Calculated properties

Q: What does DD-PBE0 on HSE06 geometries give for a vacancy of La in hexagonal La2O3 [P-3m1] (charge 0, spin 1/2, about C1 symmetry, nucleus: La with 7 O at 2.28 to 2.79 Å, 2.63 Å from the atom with the most spin) (remark: a lower, rearranged state exists; the state is in doubt; the isotropic part lacks core polarization)?
A: The isotropic HFCC for lanthanum-139 is -8.88 MHz and the b(¹³⁹La) (A∥ = a_iso + 2b) is 0.54 MHz.